Relaxed structures from a DFT study of these cases:
- HfCl4 adsorbed on a full inhibitor layer of CF3C2H4SH (bound by CF3C2H4SH + OH* → C3H4SF3* + H2O; 3.3 per nm²) on amorphous HfO2 with 6.7 OH per nm²
- the reaction O-H* + HfCl4 → O-HfCl3* + HCl at a full inhibitor layer of CF3C2H4SH (bound by CF3C2H4SH + OH* → C3H4SF3* + H2O; 3.3 per nm²) on amorphous HfO2 with 6.7 OH per nm²
- the reaction HfCl4 → HfCl3* + Cl* at a full inhibitor layer of CF3C2H4SH (bound by CF3C2H4SH + OH* → C3H4SF3* + H2O; 3.3 per nm²) on amorphous HfO2 with 6.7 OH per nm²
- the reaction [C3H4F3S]* + HfCl4 → Cl* + [C3H4F3S]HfCl3 at a full inhibitor layer of CF3C2H4SH (bound by CF3C2H4SH + OH* → C3H4SF3* + H2O; 3.3 per nm²) on amorphous HfO2 with 6.7 OH per nm²
- HfCl4 adsorbed on a full inhibitor layer of CF3C2H4SH (bound by CF3C2H4SH + OH* → C3H4SF3* + H2O; 3.3 per nm²), less one molecule per cell, on amorphous HfO2 with 6.7 OH per nm²
- the reaction O-H* + HfCl4 → O-HfCl3* + HCl at a full inhibitor layer of CF3C2H4SH (bound by CF3C2H4SH + OH* → C3H4SF3* + H2O; 3.3 per nm²), less one molecule per cell, on amorphous HfO2 with 6.7 OH per nm²
- the reaction [C3H4F3S]* + HfCl4 → Cl* + [C3H4F3S]HfCl3 at a full inhibitor layer of CF3C2H4SH (bound by CF3C2H4SH + OH* → C3H4SF3* + H2O; 3.3 per nm²), less one molecule per cell, on amorphous HfO2 with 6.7 OH per nm²

They can include metastable forms and reference structures, such as a clean host or a free molecule. Learned potentials proposed many of the starting structures, and made any amorphous part.

A slab (C12Cl3F12H25Hf29O59S4), relaxed in r2SCAN+rVV10 with the first 49 atoms held:
144
Lattice="11.0452 0 0 -0.3012 10.8186 0 0 0 30" pbc="T T F"
H 3.936 6.808 6
O 4.147 7.473 6.655
H 0.503 1.544 7.021
H 2.618 3.776 7.005
O 1.034 0.885 7.479
O 1.971 3.436 7.627
H 6.892 8.544 7.691
O 1.544 9.102 7.87
O 9.528 8.735 8.066
Hf 3.057 7.979 8.209
H 4.377 10.627 8.22
O 2.018 6.307 8.3
O 4.565 9.685 8.312
O 6.901 8.257 8.61
Hf -0.088 9.996 8.559
O 10.165 4.413 8.75
Hf 2.333 1.742 8.914
O 4.261 1.958 8.916
Hf 1.026 4.792 8.981
H 6.879 6.044 8.958
O 9.872 0.572 9.287
O 6.962 5.309 9.578
O 7.571 2.533 9.751
Hf 8.725 8.243 9.782
O 1.72 0.124 9.932
Hf 5.617 9.168 10.042
O 1.548 3.061 10.13
Hf 8.717 4.309 10.109
O 3.958 7.954 10.117
Hf 5.618 2.347 10.356
O 9.403 6.454 10.389
O 10.53 9.066 10.431
O 5.564 0.263 10.567
Hf 8.797 1.012 10.78
O 7.66 9.826 10.836
O 0.983 5.385 10.872
O 5.046 4.194 10.951
O 6.887 7.56 10.973
O 9.74 2.813 11.216
Hf 6.206 5.764 11.69
O 1.466 8.172 11.661
Hf 0.733 10.249 11.7
Hf -0.152 6.857 11.828
Hf 0.517 3.438 11.92
O 7.726 4.499 11.956
O 4.279 2.079 12.061
O 6.846 1.814 12.203
Hf 3.387 7.977 12.179
O 5.192 9.052 12.168
O 9.975 0.192 12.252
O 1.009 1.493 12.347
O 4.212 6.155 12.403
O 10.272 5.058 12.628
O 2.808 10.202 12.569
Hf 5.165 0.306 12.665
Hf 7.392 8.693 12.745
Hf 4.042 3.948 12.813
O 9.41 8.132 12.817
O 2.064 4.073 13.147
O 6.864 6.847 13.407
O 6.701 10.437 13.524
Hf 7.432 3.177 13.577
O 5.797 4.325 13.607
O 0.435 9.91 13.712
O 0.385 6.841 13.929
Hf 10.782 1.08 13.983
O -0.026 3.174 14.158
O 2.989 8.123 14.222
O 8.852 1.762 14.267
O 4.461 0.118 14.617
Hf 10.25 5.115 14.626
O 3.829 2.81 14.683
H 4.955 6.397 14.681
Hf 2.238 10.111 14.722
O 8.269 4.74 14.828
Hf 10.137 8.601 14.771
O 7.873 8.69 14.948
O 1.604 1.21 15.042
O 6.512 1.846 14.99
Hf 1.899 3.315 15.101
Hf 7.923 0.189 15.162
O 3.171 5.278 15.17
Hf 7.48 6.623 15.324
O 9.598 10.518 15.324
Hf 1.879 6.904 15.37
O 5.406 6.382 15.541
O 9.513 6.823 15.63
O 0.932 8.668 15.836
Hf 4.804 1.639 15.945
O 0.775 5.062 15.965
Hf 4.243 5.196 16.865
O 5.313 3.429 17.017
Cl 10.489 2.742 17.138
O 2.616 3.553 17.062
O 3.093 7.013 17.064
S 3.082 10.588 17.223
H 1.098 0.486 17.351
S 6.773 0.526 17.425
H 6.038 3.37 17.652
H 3.13 7.733 17.701
S 6.589 6.375 17.802
C 1.845 0.228 18.101
Hf 1.101 4.315 18.127
F 9.917 9.796 18.129
H 5.806 9.161 18.225
H 8.533 4.237 18.396
H 1.204 8.938 18.428
Cl 0.121 6.45 18.578
H 2.041 1.111 18.709
C 6.071 10.104 18.705
C 1.079 9.881 18.962
H 8.44 6.789 19.206
H 5.183 10.503 19.195
S 3.383 5.035 19.31
C 7.647 6.042 19.258
H 7.939 9.207 19.328
C 10.655 9.972 19.263
C 8.294 4.666 19.371
F 6.311 3.351 19.536
H 2.353 7.161 19.704
C 7.209 9.926 19.696
F 10.593 0.34 19.773
H 4.129 7.256 19.833
H 8.03 0.048 19.882
H 9.237 4.762 19.915
H 1.621 9.831 19.908
C 7.497 3.654 20.143
H 7.045 6.264 20.138
C 3.245 6.675 20.099
F 10.257 9.025 20.131
Cl 0.611 3.267 20.191
F 8.164 2.497 20.269
F 6.017 8.272 20.91
C 6.712 9.439 21.028
F 7.182 4.078 21.376
C 3.129 6.537 21.612
F 5.881 10.319 21.612
F 3.342 8.891 21.848
H 2.421 5.75 21.878
F 1.343 8.065 21.854
F 7.719 9.205 21.878
H 4.092 6.299 22.065
C 2.617 7.814 22.227
F 2.639 7.767 23.566

A slab (C12F12H26Hf28O59S4), relaxed in r2SCAN+rVV10 with the first 49 atoms held:
141
Lattice="11.0452 0 0 -0.3012 10.8186 0 0 0 30" pbc="T T F"
H 3.936 6.808 6
O 4.147 7.473 6.655
H 0.503 1.544 7.021
H 2.618 3.776 7.005
O 1.034 0.885 7.479
O 1.971 3.436 7.627
H 6.892 8.544 7.691
O 1.544 9.102 7.87
O 9.528 8.735 8.066
Hf 3.057 7.979 8.209
H 4.377 10.627 8.22
O 2.018 6.307 8.3
O 4.565 9.685 8.312
O 6.901 8.257 8.61
Hf -0.088 9.996 8.559
O 10.165 4.413 8.75
Hf 2.333 1.742 8.914
O 4.261 1.958 8.916
Hf 1.026 4.792 8.981
H 6.879 6.044 8.958
O 9.872 0.572 9.287
O 6.962 5.309 9.578
O 7.571 2.533 9.751
Hf 8.725 8.243 9.782
O 1.72 0.124 9.932
Hf 5.617 9.168 10.042
O 1.548 3.061 10.13
Hf 8.717 4.309 10.109
O 3.958 7.954 10.117
Hf 5.618 2.347 10.356
O 9.403 6.454 10.389
O 10.53 9.066 10.431
O 5.564 0.263 10.567
Hf 8.797 1.012 10.78
O 7.66 9.826 10.836
O 0.983 5.385 10.872
O 5.046 4.194 10.951
O 6.887 7.56 10.973
O 9.74 2.813 11.216
Hf 6.206 5.764 11.69
O 1.466 8.172 11.661
Hf 0.733 10.249 11.7
Hf -0.152 6.857 11.828
Hf 0.517 3.438 11.92
O 7.726 4.499 11.956
O 4.279 2.079 12.061
O 6.846 1.814 12.203
Hf 3.387 7.977 12.179
O 5.192 9.052 12.168
O 9.969 0.187 12.257
O 1.008 1.496 12.353
O 4.175 6.151 12.358
O 10.276 5.033 12.603
O 2.802 10.185 12.593
Hf 5.133 0.318 12.681
Hf 7.375 8.715 12.739
Hf 4.02 3.963 12.799
O 9.393 8.114 12.8
O 2.04 4.141 13.187
O 6.813 6.872 13.401
O 6.659 10.449 13.549
Hf 7.373 3.187 13.6
O 5.77 4.396 13.612
O 0.424 9.885 13.708
O 0.401 6.842 13.904
Hf 10.774 1.071 13.986
O -0.023 3.14 14.235
O 8.836 1.8 14.274
O 3.043 8.066 14.266
O 3.785 2.775 14.532
O 4.418 0.153 14.647
Hf 10.281 5.116 14.583
Hf 10.128 8.608 14.742
Hf 2.224 10.082 14.734
O 8.28 4.74 14.813
O 7.896 8.698 14.919
O 1.572 1.15 15.045
O 6.455 1.939 15.05
Hf 1.922 3.307 15.146
Hf 7.884 0.268 15.156
H 4.902 7.548 15.215
Hf 7.505 6.656 15.268
O 9.571 10.534 15.328
O 3.304 5.212 15.447
Hf 1.891 6.82 15.403
O 9.522 6.823 15.6
O 0.823 5.028 15.846
O 0.912 8.588 15.829
O 5.486 7.101 15.855
Hf 4.613 1.711 15.996
O 2.84 2.639 16.92
O 5.297 3.595 16.861
H 6.259 3.563 16.877
Hf 4.516 5.552 16.942
H 7.988 3.801 17.123
F 10.257 2.813 17.158
O 3.029 7.099 17.165
S 3.089 10.412 17.236
H 1.157 0.443 17.434
S 6.763 0.542 17.417
H 3.152 8.005 17.502
H 2.929 3.192 17.73
H 9.933 5.325 17.749
S 7.078 5.949 17.743
H 5.73 9.099 17.753
C 7.989 4.393 18.043
H 0.902 8.79 18.129
C 1.861 0.024 18.152
C 6.359 9.78 18.326
C 10.206 3.343 18.42
C 9.438 4.638 18.441
H 7.367 9.367 18.389
F 9.791 10.24 18.368
F 0.437 3.499 18.813
H 7.46 3.844 18.823
C 0.982 9.613 18.841
H 2.114 0.804 18.871
S 3.644 4.704 19.139
H 1.468 5.739 19.141
F 9.656 2.406 19.202
H 9.511 5.062 19.443
C 10.638 9.863 19.361
H 4.807 10.493 19.645
F 4.78 7.863 19.714
H 1.596 9.292 19.685
C 5.781 10.005 19.713
C 2.343 5.808 19.786
H 2.709 6.831 19.761
F 10.107 8.757 19.914
F 10.9 0.016 20.291
H 6.44 10.628 20.321
C 5.58 8.7 20.432
F 6.731 8.045 20.645
F 10.803 6.171 21.105
C 1.999 5.411 21.213
H 1.646 4.38 21.264
F 4.983 8.87 21.624
C 0.922 6.288 21.789
F 1.257 7.596 21.756
H 2.875 5.499 21.859
F 0.654 5.981 23.068

A slab (C12Cl4F12H26Hf29O59S4), relaxed in r2SCAN+rVV10 with the first 49 atoms held:
146
Lattice="11.0452 0 0 -0.3012 10.8186 0 0 0 30" pbc="T T F"
H 3.936 6.808 6
O 4.147 7.473 6.655
H 0.503 1.544 7.021
H 2.618 3.776 7.005
O 1.034 0.885 7.479
O 1.971 3.436 7.627
H 6.892 8.544 7.691
O 1.544 9.102 7.87
O 9.528 8.735 8.066
Hf 3.057 7.979 8.209
H 4.377 10.627 8.22
O 2.018 6.307 8.3
O 4.565 9.685 8.312
O 6.901 8.257 8.61
Hf -0.088 9.996 8.559
O 10.165 4.413 8.75
Hf 2.333 1.742 8.914
O 4.261 1.958 8.916
Hf 1.026 4.792 8.981
H 6.879 6.044 8.958
O 9.872 0.572 9.287
O 6.962 5.309 9.578
O 7.571 2.533 9.751
Hf 8.725 8.243 9.782
O 1.72 0.124 9.932
Hf 5.617 9.168 10.042
O 1.548 3.061 10.13
Hf 8.717 4.309 10.109
O 3.958 7.954 10.117
Hf 5.618 2.347 10.356
O 9.403 6.454 10.389
O 10.53 9.066 10.431
O 5.564 0.263 10.567
Hf 8.797 1.012 10.78
O 7.66 9.826 10.836
O 0.983 5.385 10.872
O 5.046 4.194 10.951
O 6.887 7.56 10.973
O 9.74 2.813 11.216
Hf 6.206 5.764 11.69
O 1.466 8.172 11.661
Hf 0.733 10.249 11.7
Hf -0.152 6.857 11.828
Hf 0.517 3.438 11.92
O 7.726 4.499 11.956
O 4.279 2.079 12.061
O 6.846 1.814 12.203
Hf 3.387 7.977 12.179
O 5.192 9.052 12.168
O 9.996 0.184 12.236
O 1.027 1.505 12.35
O 4.196 6.14 12.376
O 10.272 5.041 12.595
O 2.832 10.194 12.586
Hf 5.127 0.301 12.694
Hf 7.379 8.703 12.733
Hf 4.029 3.941 12.813
O 9.4 8.121 12.788
O 2.054 4.132 13.171
O 6.813 6.855 13.398
O 6.669 10.438 13.526
Hf 7.449 3.15 13.584
O 5.779 4.298 13.679
O 0.458 9.915 13.707
O 0.397 6.863 13.891
Hf 10.79 1.075 13.976
O 8.856 1.769 14.244
O -0.038 3.16 14.188
O 3.043 8.104 14.26
O 3.753 2.781 14.634
Hf 10.262 5.144 14.577
O 4.442 0.239 14.661
Hf 10.162 8.616 14.738
Hf 2.261 10.132 14.744
O 8.27 4.752 14.798
O 7.91 8.708 14.901
Hf 7.932 0.181 15.149
O 1.551 1.212 15.07
O 6.547 1.861 15.131
Hf 1.873 3.337 15.095
H 4.867 7.505 15.101
H 5.504 4.095 15.332
Hf 7.513 6.66 15.277
O 9.616 10.528 15.313
O 3.288 5.331 15.374
Hf 1.878 6.846 15.392
O 9.523 6.838 15.592
O 0.799 5.05 15.81
O 5.45 7.11 15.777
O 0.917 8.624 15.818
Hf 4.781 1.794 16.073
O 5.366 3.903 16.3
Hf 4.509 5.645 16.926
F 9.985 2.755 17.142
H 7.629 3.805 17.216
O 2.965 7.099 17.206
S 3.1 10.43 17.182
H 1.067 0.174 17.344
S 7.013 0.115 17.453
Cl 2.583 3.009 17.469
H 3.097 8.016 17.508
S 7.035 6.062 17.727
H 9.788 5.193 17.84
H 7.406 8.712 18.041
C 7.757 4.435 18.096
C 1.52 10.699 18.075
H 1.174 8.564 18.194
F 9.875 9.566 18.188
O 5.176 2.189 18.268
H 5.95 1.577 18.37
C 9.853 3.177 18.447
H 5.689 9.006 18.407
C 9.217 4.538 18.505
C 6.698 9.419 18.466
H 1.958 0.704 18.773
C 1.106 9.447 18.829
H 7.172 4.01 18.912
F 0.031 3.166 18.978
F 9.128 2.239 19.072
C 10.718 9.516 19.262
H 9.323 4.923 19.521
S 4.329 5.164 19.486
H 2.807 6.979 19.679
H 1.719 9.307 19.719
H 1.962 5.43 19.887
C 7.067 9.762 19.901
F 10.357 8.438 19.975
H 8.101 10.097 19.976
F 10.447 10.605 20.004
Hf 4.336 2.539 20.085
C 2.847 6.003 20.162
H 6.425 10.554 20.287
Cl 4.176 0.207 20.514
F 7.693 7.552 20.522
F 5.62 8.115 20.8
C 6.891 8.589 20.83
Cl 2.218 2.896 21.05
Cl 6.15 2.898 21.486
C 2.958 6.163 21.67
F 1.696 8.165 21.784
F 0.598 6.297 21.853
H 3.844 6.738 21.942
F 7.154 8.935 22.098
H 3.004 5.193 22.164
C 1.754 6.885 22.221
F 1.772 6.926 23.56

A slab (C12F12H26Hf28O59S4), relaxed in r2SCAN+rVV10 with the first 49 atoms held:
141
Lattice="11.0452 0 0 -0.3012 10.8186 0 0 0 30" pbc="T T F"
H 3.936 6.808 6
O 4.147 7.473 6.655
H 0.503 1.544 7.021
H 2.618 3.776 7.005
O 1.034 0.885 7.479
O 1.971 3.436 7.627
H 6.892 8.544 7.691
O 1.544 9.102 7.87
O 9.528 8.735 8.066
Hf 3.057 7.979 8.209
H 4.377 10.627 8.22
O 2.018 6.307 8.3
O 4.565 9.685 8.312
O 6.901 8.257 8.61
Hf -0.088 9.996 8.559
O 10.165 4.413 8.75
Hf 2.333 1.742 8.914
O 4.261 1.958 8.916
Hf 1.026 4.792 8.981
H 6.879 6.044 8.958
O 9.872 0.572 9.287
O 6.962 5.309 9.578
O 7.571 2.533 9.751
Hf 8.725 8.243 9.782
O 1.72 0.124 9.932
Hf 5.617 9.168 10.042
O 1.548 3.061 10.13
Hf 8.717 4.309 10.109
O 3.958 7.954 10.117
Hf 5.618 2.347 10.356
O 9.403 6.454 10.389
O 10.53 9.066 10.431
O 5.564 0.263 10.567
Hf 8.797 1.012 10.78
O 7.66 9.826 10.836
O 0.983 5.385 10.872
O 5.046 4.194 10.951
O 6.887 7.56 10.973
O 9.74 2.813 11.216
Hf 6.206 5.764 11.69
O 1.466 8.172 11.661
Hf 0.733 10.249 11.7
Hf -0.152 6.857 11.828
Hf 0.517 3.438 11.92
O 7.726 4.499 11.956
O 4.279 2.079 12.061
O 6.846 1.814 12.203
Hf 3.387 7.977 12.179
O 5.192 9.052 12.168
O 9.968 0.187 12.259
O 1.007 1.497 12.355
O 4.176 6.15 12.359
O 10.276 5.033 12.604
O 2.802 10.186 12.59
Hf 5.133 0.317 12.682
Hf 7.375 8.717 12.736
Hf 4.021 3.961 12.801
O 9.394 8.114 12.798
O 2.04 4.137 13.188
O 6.815 6.873 13.398
O 6.659 10.448 13.547
Hf 7.374 3.184 13.602
O 5.771 4.394 13.615
O 0.425 9.889 13.708
O 0.401 6.844 13.902
Hf 10.774 1.073 13.989
O -0.024 3.142 14.241
O 8.836 1.797 14.278
O 3.044 8.068 14.265
O 3.786 2.775 14.538
O 4.416 0.158 14.643
Hf 10.281 5.117 14.584
Hf 10.131 8.608 14.738
Hf 2.223 10.089 14.735
O 8.28 4.74 14.816
O 7.9 8.699 14.917
O 1.57 1.155 15.051
O 6.456 1.93 15.052
Hf 7.887 0.258 15.158
Hf 1.923 3.313 15.151
H 4.902 7.55 15.205
Hf 7.508 6.659 15.264
O 9.575 10.531 15.332
O 3.299 5.211 15.44
Hf 1.892 6.823 15.4
O 9.523 6.825 15.6
O 0.823 5.034 15.846
O 5.488 7.102 15.843
O 0.911 8.587 15.828
Hf 4.619 1.711 15.999
O 2.849 2.656 16.929
O 5.309 3.602 16.862
H 6.269 3.552 16.921
Hf 4.523 5.555 16.926
F 10.291 2.878 17.223
H 8.005 3.839 17.169
O 3.037 7.108 17.156
S 3.104 10.411 17.216
S 6.767 0.544 17.411
H 1.238 0.558 17.524
H 3.153 8.024 17.469
H 2.928 3.187 17.75
H 9.929 5.409 17.746
S 7.077 5.989 17.747
C 8.006 4.45 18.078
H 0.844 8.865 18.086
C 1.93 0.053 18.198
H 5.581 9.26 18.179
H 7.351 9.294 18.209
F 9.82 10.407 18.436
C 10.253 3.453 18.465
C 9.454 4.728 18.458
C 6.452 9.858 18.453
F 0.486 3.659 18.826
C 0.986 9.646 18.835
H 7.489 3.911 18.872
H 2.257 0.766 18.955
S 3.72 4.768 19.164
H 1.641 5.992 19.174
F 9.743 2.53 19.293
H 9.527 5.177 19.449
C 10.671 9.956 19.394
H 1.595 9.252 19.652
C 2.498 5.941 19.846
F 4.959 0.907 19.932
H 2.949 6.931 19.901
F 10.09 8.861 19.928
C 6.461 10.164 19.945
H 7.495 0.118 20.184
F 4.179 9.645 20.316
F 11.004 0.078 20.355
H 6.739 9.26 20.494
C 5.129 10.596 20.498
F -0.155 6.273 21.054
H 1.69 4.457 21.203
C 2.069 5.48 21.231
F 5.505 0.002 21.821
C 0.979 6.348 21.795
F 1.326 7.652 21.83
H 2.909 5.508 21.928
F 0.649 5.991 23.047

A slab (C12Cl4F12H26Hf29O59S4), relaxed in r2SCAN+rVV10 with the first 49 atoms held:
146
Lattice="11.0452 0 0 -0.3012 10.8186 0 0 0 30" pbc="T T F"
H 3.936 6.808 6
O 4.147 7.473 6.655
H 0.503 1.544 7.021
H 2.618 3.776 7.005
O 1.034 0.885 7.479
O 1.971 3.436 7.627
H 6.892 8.544 7.691
O 1.544 9.102 7.87
O 9.528 8.735 8.066
Hf 3.057 7.979 8.209
H 4.377 10.627 8.22
O 2.018 6.307 8.3
O 4.565 9.685 8.312
O 6.901 8.257 8.61
Hf -0.088 9.996 8.559
O 10.165 4.413 8.75
Hf 2.333 1.742 8.914
O 4.261 1.958 8.916
Hf 1.026 4.792 8.981
H 6.879 6.044 8.958
O 9.872 0.572 9.287
O 6.962 5.309 9.578
O 7.571 2.533 9.751
Hf 8.725 8.243 9.782
O 1.72 0.124 9.932
Hf 5.617 9.168 10.042
O 1.548 3.061 10.13
Hf 8.717 4.309 10.109
O 3.958 7.954 10.117
Hf 5.618 2.347 10.356
O 9.403 6.454 10.389
O 10.53 9.066 10.431
O 5.564 0.263 10.567
Hf 8.797 1.012 10.78
O 7.66 9.826 10.836
O 0.983 5.385 10.872
O 5.046 4.194 10.951
O 6.887 7.56 10.973
O 9.74 2.813 11.216
Hf 6.206 5.764 11.69
O 1.466 8.172 11.661
Hf 0.733 10.249 11.7
Hf -0.152 6.857 11.828
Hf 0.517 3.438 11.92
O 7.726 4.499 11.956
O 4.279 2.079 12.061
O 6.846 1.814 12.203
Hf 3.387 7.977 12.179
O 5.192 9.052 12.168
O 9.965 0.186 12.258
O 1.009 1.493 12.357
O 4.183 6.155 12.364
O 10.268 5.039 12.587
O 2.8 10.179 12.598
Hf 5.144 0.323 12.693
Hf 7.382 8.714 12.739
Hf 4.017 3.967 12.797
O 9.394 8.12 12.81
O 2.032 4.157 13.184
O 6.835 6.863 13.41
Hf 7.37 3.178 13.591
O 5.773 4.39 13.592
O 6.674 10.441 13.552
O 0.421 9.888 13.715
O 0.386 6.844 13.909
Hf 10.76 1.062 13.987
O -0.049 3.138 14.188
O 8.824 1.78 14.305
O 3.037 8.062 14.281
O 3.759 2.804 14.533
O 4.408 0.166 14.642
Hf 10.263 5.119 14.564
Hf 2.225 10.078 14.746
O 8.265 4.743 14.8
Hf 10.134 8.603 14.759
O 7.883 8.682 14.939
O 6.423 1.894 14.962
O 1.538 1.166 15.066
Hf 1.888 3.298 15.118
H 4.901 7.275 15.11
Hf 7.877 0.247 15.183
Hf 7.495 6.647 15.277
O 9.562 10.52 15.345
O 3.317 5.274 15.445
Hf 1.868 6.801 15.402
O 9.516 6.813 15.605
O 0.8 4.998 15.812
O 5.471 6.94 15.826
O 0.919 8.597 15.842
Hf 4.634 1.747 15.979
O 5.333 3.677 16.713
O 2.902 2.819 16.912
H 6.282 3.614 16.859
H 8.227 3.755 16.859
Hf 4.463 5.548 17.023
F 10.535 2.638 17.099
S 3.158 10.494 17.202
O 2.72 6.793 17.319
S 6.795 0.868 17.411
H 1.224 0.462 17.642
H 2.483 2.576 17.742
H 10.147 5.156 17.751
S 7.233 5.73 17.826
C 8.2 4.177 17.865
H 2.75 7.532 17.938
C 2.036 0.084 18.269
C 10.405 3.154 18.367
C 9.614 4.431 18.37
H 1.024 8.869 18.368
H 7.685 3.489 18.534
F 0.624 3.336 18.814
Cl 5.054 7.716 18.753
H 5.438 10.135 18.838
H 2.352 0.862 18.967
C 6.294 10.787 18.978
F 9.854 2.192 19.108
C 1.298 9.675 19.053
F 10.027 10.151 19.147
H 7.177 10.18 19.172
H 9.593 4.804 19.395
H 1.897 5.384 19.369
S 4.173 4.627 19.468
H 5.754 1.826 19.745
H 2.1 9.34 19.715
C 0.088 9.949 19.907
C 6.328 0.966 20.101
C 2.666 5.438 20.138
H 2.887 6.486 20.342
Hf 6.21 6.215 20.387
H 7.251 1.347 20.539
Cl 7.977 7.728 20.649
F 0.541 0.233 20.667
F -0.17 8.924 20.726
F 3.977 10.792 20.736
Cl 7.325 4.25 21.055
F -0.044 5.381 21.113
C 5.506 0.343 21.198
H 1.964 3.684 21.203
C 2.216 4.727 21.403
F 5.774 10.057 21.703
C 0.995 5.386 21.991
F 5.297 1.199 22.206
H 2.998 4.751 22.163
F 1.218 6.673 22.31
Cl 4.963 6.754 22.27
F 0.577 4.757 23.096

A slab (C9ClF9H22Hf28O59S3), relaxed in r2SCAN+rVV10 with the first 49 atoms held:
131
Lattice="11.0452 0 0 -0.3012 10.8186 0 0 0 30" pbc="T T F"
H 3.936 6.808 6
O 4.147 7.473 6.655
H 0.503 1.544 7.021
H 2.618 3.776 7.005
O 1.034 0.885 7.479
O 1.971 3.436 7.627
H 6.892 8.544 7.691
O 1.544 9.102 7.87
O 9.528 8.735 8.066
Hf 3.057 7.979 8.209
H 4.377 10.627 8.22
O 2.018 6.307 8.3
O 4.565 9.685 8.312
O 6.901 8.257 8.61
Hf -0.088 9.996 8.559
O 10.165 4.413 8.75
Hf 2.333 1.742 8.914
O 4.261 1.958 8.916
Hf 1.026 4.792 8.981
H 6.879 6.044 8.958
O 9.872 0.572 9.287
O 6.962 5.309 9.578
O 7.571 2.533 9.751
Hf 8.725 8.243 9.782
O 1.72 0.124 9.932
Hf 5.617 9.168 10.042
O 1.548 3.061 10.13
Hf 8.717 4.309 10.109
O 3.958 7.954 10.117
Hf 5.618 2.347 10.356
O 9.403 6.454 10.389
O 10.53 9.066 10.431
O 5.564 0.263 10.567
Hf 8.797 1.012 10.78
O 7.66 9.826 10.836
O 0.983 5.385 10.872
O 5.046 4.194 10.951
O 6.887 7.56 10.973
O 9.74 2.813 11.216
Hf 6.206 5.764 11.69
O 1.466 8.172 11.661
Hf 0.733 10.249 11.7
Hf -0.152 6.857 11.828
Hf 0.517 3.438 11.92
O 7.726 4.499 11.956
O 4.279 2.079 12.061
O 6.846 1.814 12.203
Hf 3.387 7.977 12.179
O 5.192 9.052 12.168
O 9.975 0.188 12.252
O 1.011 1.499 12.354
O 4.177 6.151 12.358
O 10.275 5.035 12.604
O 2.804 10.187 12.592
Hf 5.132 0.315 12.682
Hf 7.373 8.712 12.74
Hf 4.021 3.961 12.8
O 9.391 8.117 12.799
O 2.04 4.146 13.189
O 6.813 6.868 13.404
O 6.662 10.448 13.545
Hf 7.381 3.185 13.592
O 5.772 4.388 13.609
O 0.427 9.891 13.709
O 0.394 6.851 13.905
Hf 10.776 1.073 13.986
O -0.025 3.144 14.232
O 8.838 1.796 14.272
O 3.042 8.069 14.264
O 3.776 2.772 14.531
O 4.421 0.158 14.646
Hf 10.279 5.12 14.585
Hf 10.129 8.607 14.741
Hf 2.224 10.089 14.738
O 8.275 4.738 14.823
O 7.891 8.695 14.921
O 6.465 1.931 15.042
O 1.567 1.161 15.053
Hf 1.92 3.317 15.144
Hf 7.883 0.261 15.156
H 4.882 7.497 15.208
Hf 7.501 6.652 15.274
O 9.57 10.532 15.327
Hf 1.892 6.83 15.409
O 3.305 5.219 15.456
O 9.518 6.824 15.604
O 0.825 5.036 15.834
O 5.471 7.056 15.848
O 0.91 8.597 15.828
Hf 4.629 1.719 15.992
H 6.3 3.614 16.639
O 5.345 3.619 16.77
O 2.872 2.686 16.928
Hf 4.502 5.539 16.964
F 10.279 2.922 17.149
H 7.989 3.815 17.204
O 3.017 7.101 17.155
S 3.074 10.443 17.229
H 1.125 0.443 17.434
S 6.747 0.524 17.417
H 3.105 7.956 17.602
H 5.652 9.099 17.745
H 2.919 3.157 17.776
H 9.909 5.427 17.761
S 7.063 5.976 17.761
C 1.843 0.036 18.148
C 7.998 4.441 18.1
H 0.924 8.79 18.125
C 6.282 9.768 18.331
C 10.262 3.455 18.416
H 7.277 9.331 18.426
F 9.775 10.137 18.376
C 9.452 4.724 18.462
F 0.496 3.655 18.759
C 0.993 9.612 18.839
H 2.085 0.817 18.87
H 7.484 3.91 18.901
Cl 3.666 4.818 19.121
F 9.77 2.497 19.214
C 10.648 9.826 19.368
H 9.541 5.146 19.464
H 4.745 10.601 19.595
F 4.44 7.999 19.654
H 1.624 9.302 19.675
C 5.666 10.025 19.697
F 10.168 8.715 19.964
F 10.88 0.004 20.27
H 6.35 10.579 20.342
C 5.307 8.741 20.394
F 6.377 7.964 20.63
F 4.706 8.971 21.573
